Calculated properties

* PtS2, two-dimensional crystal, on the lattice of PtSe2: WC ionization potential 6.23 eV
* GaTe, two-dimensional crystal, +6% uniaxial strain in its plane, at right angles to a shortest lattice vector: PW91 ionization potential 5.32 eV
* WSSe, two-dimensional crystal: DFT-PBE ionization potential 5.36 eV
* ScAsSe2Te, sheet, on the lattice of ScSbSe2Te: DFT-r2SCAN (remark: doubtful) ionization potential 6.74 eV
* SbBiSe2Te, sheet: WC (remark: doubtful) ionization potential 5.14 eV
* TiSTe, sheet, +3% biaxial strain in its plane: DFT-r2SCAN (remark: doubtful) ionization potential 5.09 eV
* PbSe, two-dimensional crystal, -2% biaxial strain in its plane: DFT (LDA) ionization potential 4.32 eV
* In2GaSe3, two-dimensional crystal, +0.5% uniaxial strain along a shortest lattice vector: DFT-PBEsol ionization potential 5.84 eV
* ordered HfS1.5Se0.5, two-dimensional crystal, +1.5% uniaxial strain in its plane, at right angles to a shortest lattice vector: HSE06@PBE ionization potential 6.52 eV
* ScSbSeTe2, two-dimensional crystal, +1% uniaxial strain along a shortest lattice vector, other dimensions held: DFT (LDA) (remark: doubtful: the k-points may have missed a band edge, or a crossing of bands) ionization potential 6.06 eV
* ordered InSe0.5S0.5, two-dimensional crystal: HSEsol (remark: doubtful) ionization potential 6.64 eV
* MgCl2, two-dimensional crystal: DFT-PBE ionization potential 8.27 eV
* Bi2Te3, two-dimensional crystal: DFT-PBEsol ionization potential 5.39 eV
* Li4OI2, two-dimensional crystal, +0.75% biaxial strain in its plane: MS2 ionization potential 6.09 eV
* MoW2S3Se3, sheet: DFT-r2SCAN (remark: doubtful) ionization potential 6.06 eV
* InS, two-dimensional crystal, on the lattice of InSe: WC ionization potential 6.08 eV
* WS2, two-dimensional crystal, +1.5% biaxial strain in its plane: DFT (LDA) ionization potential 5.96 eV
* SnPtS4, two-dimensional crystal, on the lattice of SnPtSe4: DFT-PBEsol ionization potential 6.32 eV
* Ge2NCl, two-dimensional crystal: PW91 ionization potential 4.75 eV
* GeBiSbTe4, two-dimensional crystal, +0.5% biaxial strain in its plane: revPBE (remark: doubtful) ionization potential 5.19 eV
* ordered PbSi2As1.5P1.5, two-dimensional crystal: HSE06@PBE (remark: doubtful) ionization potential 5.60 eV
* ZnSnCl6, two-dimensional crystal: DFT-PBEsol ionization potential 7.87 eV
* Sb2Se2Te, two-dimensional crystal, +0.75% biaxial strain in its plane: DFT-r2SCAN (remark: doubtful) ionization potential 5.62 eV
* ordered WS1.5Se0.5, two-dimensional crystal, +4% biaxial strain in its plane: PBE0@PBE (remark: doubtful) ionization potential 6.12 eV
* CdCl2, two-dimensional crystal: DFT-r2SCAN ionization potential 8.37 eV
* GaAlTe2, sheet, -0.8% biaxial strain in its plane: DFT-r2SCAN (remark: doubtful) ionization potential 5.66 eV
* Zn2PBr, sheet, -1.5% uniaxial strain along a shortest lattice vector: HSE06@PBE (remark: doubtful) ionization potential 4.72 eV
* TiS2, two-dimensional crystal: DFT-r2SCAN ionization potential 6.12 eV
* CaZnCl4, two-dimensional crystal, +1.5% biaxial strain in its plane: DFT-r2SCAN ionization potential 8.28 eV
* Pb3GeSSe2Te, two-dimensional crystal, +0.75% uniaxial strain along a shortest lattice vector: DFT-PBEsol (remark: doubtful) ionization potential 4.66 eV
* NbOBrI, two-dimensional crystal, +3% biaxial strain in its plane: DFT-PBEsol ionization potential 5.18 eV
* Ge2Bi3SbTe8, two-dimensional crystal, +3% biaxial strain in its plane: DFT-PBEsol ionization potential 5.26 eV